Formula  Symmetry  Case  Method  Remark  Result
trigonal NbReS3Te  P3m1, #156  Bi_Te center, 1 in 4  rev-vdW-DF2  doubtful: it includes the strain energy of another functional's geometry  substitution energy -0.09 eV
cubic intermetallic La3Ga  Pm-3m, #221  (111)-oriented surface, 8.6 Å film  DFT (PBE)  -  surface energy 0.73 J/m²
cubic ordered AlSb0.25As0.75  P-43m, #215  -  DFT (PBE)  -  energy of formation -0.38 eV per atom
tetragonal intermetallic NbMoAl6  P4/mmm, #123  Ge_Al center (next to 8 Al and 4 Mo), 1 in 24  PW91  doubtful: it includes the strain energy of another functional's geometry  substitution energy 0.92 eV
monoclinic ZnSiO3  C2/m, #12  neutral Va_Zn center, 30-atom cell  DFT (PBEsol)  doubtful: the moment doesn't fit the electron count, so bands are partly filled on this k-mesh  net spin moment of the cell 1.382 μB; largest spin moment on one atom 0.157 μB
tetragonal copper oxide (CuO)  P4_2/mmc, #131  -  DFT (PBEsol)  -  density of states within about 0.4 eV of the Fermi level 0.572 states/eV per atom
WC-type NbN  -  C_N center, under -0.5% of biaxial strain in the (0001) plane, 5.56% C  DFT (r2SCAN)  -  density of states within about 0.4 eV of the Fermi level 0.164 states/eV per atom
orthorhombic lead tin sulfide (PbSnS2)  Amm2, #38  (010)-oriented surface, 8.1 Å film  DFT (PBEsol)  -  electron affinity 4.20 eV